Computed values

Formula & Symmetry & System & Theory & Remark & Result \\
\hline
IGZO & P2/m & Si-N pair (Si_{Ga}–N_{O}), with its cations ordered, on the O site with 2 Ga + 2 Zn neighbours at a mean 2.03 Å, net spin 0 μB at charge +2 and 1 μB at charge +1, in a metastable form at charge +2 & DFT-r2SCAN & one charge would lose its carrier to a band & generalized coordinate change ΔQ, charge states +2/+1 6.01 amu^½ Å; max. atomic displacement, +2/+1 0.62 angstrom \\
HfZrO4 & Pc & interstitial N, net spin 0 μB at charge +5 and 1 μB at charge +4, in a metastable form at charge +5 & DFT-r2SCAN & one charge is never the lowest (negative U); an unsure charge correction; one charge would lose its carrier to a band; a lower structure may be missing & generalized coordinate change ΔQ, charge states +5/+4 3.15 amu^½ Å; max. atomic displacement, +5/+4 0.37 angstrom \\
m-zirconia & - & Ba-on-Zr substitution, net spin 2 μB at charge +2 and 1 μB at charge +1 & HISS & the same atoms are lower as another defect & generalized coordinate change ΔQ, charge states +2/+1 2.93 amu^½ Å; max. atomic displacement, +2/+1 0.20 angstrom \\
4H-silicon carbide & - & vacancy-N pair (V_{Si}–N_{C}), on the hexagonal site of C and the quasi-cubic site of Si, net spin 1 μB at charge -2 and 0 μB at charge -3 & DD-r²SCAN & - & generalized coordinate change ΔQ, charge states -2/-3 0.76 amu^½ Å; max. atomic displacement, -2/-3 0.07 angstrom \\